{"compound": "Mn2ZnPo4", "space_group": "Fd-3m", "system": "transition: Curie", "method": "PBE force theorem, Monte Carlo", "magnetic ordering temperature TC (force theorem) [K]": 267}
{"compound": "CsLiCl2", "space_group": "I-4m2", "method": "r2SCAN+rVV10", "density [g/cm³]": 3.24, "cohesive energy per atom [eV atom⁻¹]": 3.45}
{"compound": "monoclinic Li5GeP3", "space_group": "C2/m", "method": "DFT-HSE06", "calculated E_gap [eV]": 1.60}
{"compound": "NbNiIr", "space_group": "Pmmn", "method": "DFT-r2SCAN", "average volume per atom [Å³/atom]": 14.2}